Simulation summary

Compound & Space group & System & Functional & Remark & Result \\
\hline
HfSnS2Te2 & #156 & - & HSE06+D3(BJ) & - & V/N 25.6 Å^3/atom \\
Nb2MoZn & P4/mmm & - & HSEsol & - & electronic density of states near the Fermi level (within about 0.2 eV) 0.319 states/eV per atom \\
Sn2PbSiO8 & C2/m & - & r²SCAN+rVV10 & - & formation energy -1.92 eV/atom \\
Mg7Zn & #225 & - & SOGGA & without LO-TO splitting & highest phonon wavenumber at q = 0 (without LO–TO splitting) 283 1/cm \\
La2PtNiN & #123 & - & HSE06 & - & formation energy -1.00 eV/atom \\
B2PAs & P-4m2 & - & PET-MAD-S 1.6 (machine-learned potential) & - & mean κ_lat (T = 300 K) 360.9 W/(m K); κ_L (⊥ c, 300 K) 384.2 W/(m K); κ_ph ∥ c at 300 K 314.3 W/(m K); directionally averaged lattice thermal conductivity at 300 K without isotope scattering 380.9 W/(m K) \\
HfRh4Zn2Ga & #123 & - & PET-MAD-S 1.6 (machine-learned potential) & without LO-TO splitting & highest phonon wavenumber at q = 0 (without LO–TO splitting) 234 1/cm \\
Zr4TiNb3Ge4 & #121 & - & PBEsol & doubtful & energy of mixing ΔE_mix (reference states: ZrTiGe and ZrNbGe, both in space group P4/nmm) -3.512 meV atom⁻¹ \\
ScGeNO2 & #74 & - & AM05 & - & theoretical direct gap E_g,dir 1.248 eV \\
Sc2HfSe4 & #65 & at the lattice parameters of Sc2HfS4 & PBEsol & - & softest optical mode frequency at q = 0 (negative if unstable) 86.09 1/cm \\
ScAgCuIn & #216 & - & HSE06 & doubtful: it includes the strain energy of another functional's geometry & formation energy -0.35 eV/atom \\
LaRh2Si2N & #139 & - & HSE06 & - & elastic constant C33 362.6 GPa; elastic constant C44 76.07 GPa; Poisson's ratio (Hill) 0.300; polycrystalline P-wave velocity 6.345 km s⁻¹; aggregate shear-wave velocity V_S 3.390 km s⁻¹; elastic Debye temperature θ_D 450.6 K \\
ScZrRuCo & #99 & - & HSE06 & - & V/N 16.1 Å^3/atom \\
ZrNbB4 & #71 & - & PBEsol & - & bulk resistivity at room temperature 6.7 μΩ·cm \\
ZrPtCoAl & #216 & - & r2SCAN & not the ground state & V/N 15.7 Å^3/atom \\
In3Al2P2Sb3 & R3m & - & PET-OMAD-S (machine-learned potential) & - & softest optical mode frequency at q = 0 (negative if unstable) 25.10 1/cm \\